* hafnium zirconium nitride HfZr$_{5}$N$_{4}$ (R$\bar{3}$m, No. 166): the RPA on the bulk modulus (on r2SCAN's orbitals) B$_{0}$ (RPA) 209 GPa
* hafnium zinc germanide HfZnGe$_{2}$ (P4/nmm, No. 129): the RPA on the bulk modulus (on r2SCAN's orbitals) B$_{0}$ (RPA) 113.9 GPa